r2SCAN meta-GGA gives Ba$_{2}$Rh$_{5}$B$_{4}$ (C2/m) a density of 7.55 g/cm³, an energy above competing phases of 46 meV/atom, a cohesive energy of 5.57 eV/atom and a states at Fermi level of 0.34 per eV per atom.
DFT (PBE) predicts that the (111) B2 Mg$_{0.5}$Hg$_{0.5}$ surface has a surface energy of 0.60 J/m2.
PBEsol energies in the five-frequency model gives an isolated Pb atom in bulk Cu subjected to −0.5 GPa at 300 °C (remark: positive pressure is hydrostatic tension) an activation energy of the solute's diffusion of 1.67 eV.
DFT (PBE) gives the (001) WPt surface (P4/mmm) a work function of 4.44 eV.
r2SCAN meta-GGA gives ScNi3Ru3P4 (Pm) a theoretical band gap of 0.00 eV.
HSE06 hybrid DFT predicts that LiHg$_{2}$InTe$_{4}$ (I$\bar{4}$2m) has a theoretical least direct gap of 1.21 eV.
r2SCAN meta-GGA predicts that Na$_{2}$SrO$_{2}$ (P$\bar{3}$m1) has a density of 3.66 g/cm³, an energy above competing phases of 16 meV/atom and a cohesive energy of 3.91 eV/atom.
r2SCAN meta-GGA gives the (001) surface of ZrGa2 (I41/amd) a surface energy of 1.24 J/m2.
r2SCAN meta-GGA predicts that MnFeCo$_{4}$Ge$_{2}$ (Amm2) (treated as non-magnetic) has a formation energy of 0.30 eV/atom.
r2SCAN meta-GGA predicts that MgZr$_{2}$As$_{3}$ (Immm) has a formation energy of -1.09 eV/atom.
r2SCAN+rVV10 predicts that CdClF (P4/nmm) has a net magnetic moment of 0.00 μB/atom.
HSE06 hybrid DFT predicts that cesium sodium yttrium chloride (Fm$\bar{3}$m) has a theoretical least direct gap of 6.52 eV.
r2SCAN meta-GGA predicts that tungsten aluminum boride (Cmcm) has a volume of 11.5 Å³/atom.
r2SCAN meta-GGA predicts that CsNa$_{3}$BaO$_{3}$ (Imm2) has a formation energy of -1.49 eV/atom.
r2SCAN meta-GGA gives CuRhTe$_{2}$ (P$\bar{3}$m1) a volume of 20.4 Å³/atom.
r2SCAN meta-GGA predicts that Rb$_{2}$SrCl$_{4}$ (I$\bar{4}$2d) has a formation energy of -2.48 eV/atom.